Computed values

| formula | space group | case | functional | remark | equilibrium activation energy of diffusion by Ti vacancies, from its most stable site (Ti-rich) [eV] | equilibrium activation energy of diffusion by Ti vacancies, from its most stable site (N-rich) [eV] |
|---|---|---|---|---|---|---|
| Ti$_{2}$N | P4$_{2}$/mnm | V dissolved, rich limits from the elemental reference phases or the onset of spontaneous vacancy formation, neglecting secondary compound phases | PBEsol on r²SCAN geometries | the same calculation in r2SCAN missed its lab check | 6.86 | 4.65 |